Computed values

According to vdW-DF-cx, KLaSn₂O₆ [P4/mmm] has an electron effective mass m* of 0.17 m_0.

At the GLLB-SC level, B₂PAs [R3m] (-1.2% biaxial strain in the (10-10) plane) shows an electron effective mass m* of 0.30 m_0.

According to PBEsol, Pb₅BeS₃Se₃ [P3m1] has an electron effective mass m* of 0.46 m_0.

According to MS2, HfPd₂O₆ [P-31m] has an electron effective mass m* of 0.59 m_0.

According to PBEsol, LiIn₅S₄Se₄ [P-42m] has an electron effective mass m* of 0.14 m_0.

At the r2SCAN+D3(BJ) level, Y₃ScGa₄O₁₂ [Pm] shows an electron effective mass m* of 0.53 m_0.

At the r2SCAN level, Ca₄TiN₄ [P-1] shows an electron effective mass m* of 0.54 m_0.

At the r2SCAN-L level, Sr₃Al₃Ge₂TaO₁₄ [P321] shows an electron effective mass m* of 0.49 m_0.

At the r2SCAN level, ordered SnS₀.₄Se₀.₂Te₀.₄ [I4mm] (remark: doubtful: the gap is so narrow that the bands may be inverted) shows an electron effective mass m* of 0.16 m_0.

According to r2SCAN, ordered Mg₀.₅Hg₀.₅Te [Pmn2₁] has an electron effective mass m* of 0.11 m_0.

According to HSE06, Li₂InAsI₆ [R-3] has an electron effective mass m* of 0.48 m_0.

According to GLLB-SC, Mg₂CuAlSe₄ [I-4] (at 6 GPa) has an electron effective mass m* of 0.21 m_0.